Computed values

PBE0 predicts that orthorhombic cesium tantalum oxide CsTaO3 (Pbcm, no. 57) (remark: without LO-TO splitting) has a maximum zone-center phonon frequency (no LO-TO splitting) of 960 1/cm.

r2SCAN predicts that a hexagonal Sr3(BO3)P(11-20) slab (P6_3/mmc, no. 194) has a surface energy of 0.85 J/m^2.

revTPSS gives trigonal Fe2Al intermetallic (P-3m1, no. 164) a largest local moment of 2.22 Bohr magnetons, a volume magnetization μ0M of 1.42 T, a magnitude of the spin polarization at the Fermi level of 13 % and a FM stabilisation energy against the most favourable competing order of 79 meV per magnetic atom.

r²SCAN+U gives cubic lithium iron rhodium oxide LiFe2Rh3O8 (P4_332, no. 212) (temperature: 300, grain: 50) (remark: without scattering by spins) a maximum directional κL at room temperature from the r2SCAN+U phonon Boltzmann transport equation of 23.87 W/(m·K), a r2SCAN+U BTE mean phonon thermal conductivity at room temperature neglecting phonon-isotope scattering of 23.91 W/(m·K), an a-axis lattice thermal conductivity κ_lat at room temperature (r2SCAN+U, phonon BTE) of 23.87 W/(m·K), a κ_lat,b (300 K, BTE, r²SCAN+U) of 23.87 W/(m·K) and a κph ∥ c (300 K, BTE, r2SCAN with Hubbard U) of 23.87 W/(m·K).